DFT results

According to DFT-r2SCAN, KBiGeO4 in P21/m has an average electron effective mass of 1.00 mₑ.

At the r2SCAN+rVV10 level, Ge$_{7}$F$_{16}$ in Cc, No. 9 shows an average electron effective mass of 2.60 mₑ.

At the DFT-r2SCAN level, RaLu$_{2}$F$_{8}$ in C2/m, No. 12 shows an average electron effective mass of 0.53 mₑ.

At the DFT-r2SCAN level, BaOsTeO6 in P312 shows an average electron effective mass of 1.30 mₑ.

According to r2SCAN+U, NbVO4 in P21/c has an average electron effective mass of 3.80 mₑ.

According to r2SCAN+rVV10, Cs$_{6}$H$_{4}$S in Cmcm, No. 63 has an average electron effective mass of 1.00 mₑ.

At the r2SCAN+rVV10 level, La$_{2}$SbN in Pnma, No. 62 shows an average electron effective mass of 0.41 mₑ.

At the r2SCAN+rVV10 level, C$_{16}$H$_{17}$ClO$_{4}$ in P$\bar{1}$, No. 2 shows an average electron effective mass of 5.70 mₑ.

At the r2SCAN+rVV10 level, C10H14N3O8P in P-1 shows an average electron effective mass of 43.00 mₑ.

According to DFT-r2SCAN, NaV$_{5}$S$_{8}$ in Cm, No. 8 has an average electron effective mass of 1.80 mₑ.

According to r2SCAN+rVV10, C7H8N2O3S in P-1 has an average electron effective mass of 10.00 mₑ.

At the r2SCAN+rVV10 level, C$_{10}$H$_{8}$I$_{3}$N$_{2}$Sb in P$\bar{1}$, No. 2 shows an average electron effective mass of 2.30 mₑ.

According to DFT-r2SCAN, BaLaGa3O7 in Cmm2 has an average electron effective mass of 0.40 mₑ.

According to DFT-r2SCAN, Sc2PaMoO8 in Cmmm has an average electron effective mass of 8.30 mₑ.

At the DFT-r2SCAN level, Gd$_{2}$ZnO$_{4}$ in C2/m, No. 12 shows an average electron effective mass of 0.56 mₑ.

At the DFT-r2SCAN level, Sr6Lu2Al4O15 in C2 shows an average electron effective mass of 0.44 mₑ.

At the DFT-r2SCAN level, Cm$_{6}$TeO$_{12}$ in R$\bar{3}$, No. 148 shows an average electron effective mass of 0.60 mₑ.

At the DFT-r2SCAN level, U₃FeNa₄N₈ in C2/m, no. 12 shows an average electron effective mass of 5.90 mₑ.

At the r2SCAN+rVV10 level, K$_{2}$Yb$_{2}$BiAs in P4mm, No. 99 shows an average electron effective mass of 0.74 mₑ.

According to DFT-r2SCAN, Ba$_{2}$PuAmO$_{6}$ in Fm$\bar{3}$m, No. 225 has an average electron effective mass of 3.20 mₑ.

At the r2SCAN+rVV10 level, K$_{2}$Sn$_{2}$S$_{5}$ in C2/c, No. 15 shows an average electron effective mass of 0.56 mₑ.

According to DFT-r2SCAN, K3LaO3 in Imma has an average electron effective mass of 0.63 mₑ.

According to DFT-r2SCAN, Na$_{3}$Sc$_{3}$GeO$_{8}$ in R$\bar{3}$m, No. 166 has an average electron effective mass of 0.57 mₑ.

According to r2SCAN+U, CsMnHP$_{3}$O$_{10}$ in C2, No. 5 has an average electron effective mass of 0.88 mₑ.

At the DFT-r2SCAN level, TlNpWO$_{6}$ in C2/m, No. 12 shows an average electron effective mass of 0.76 mₑ.

At the r2SCAN+rVV10 level, C$_{10}$H$_{4}$Cl$_{6}$N$_{2}$ in C2/c, No. 15 shows an average electron effective mass of 10.00 mₑ.

According to r2SCAN+rVV10, Rb$_{2}$CdTiS$_{4}$ in Pmmn, No. 59 has an average electron effective mass of 1.30 mₑ.

At the DFT-r2SCAN level, HoIrF$_{7}$ in P2$_{1}$, No. 4 shows an average electron effective mass of 37.00 mₑ.

According to DFT-r2SCAN, K$_{2}$Dy$_{4}$Cu$_{4}$S$_{9}$ in C2/m, No. 12 has an average electron effective mass of 0.68 mₑ.

At the DFT-r2SCAN level, SrBeF4 in P21/c shows an average electron effective mass of 0.55 mₑ.

At the r2SCAN+rVV10 level, K$_{5}$CuTeS$_{2}$ in P4/mmm, No. 123 shows an average electron effective mass of 0.44 mₑ.

At the r2SCAN+rVV10 level, SrAgScTe3 in C2/m shows an average electron effective mass of 0.49 mₑ.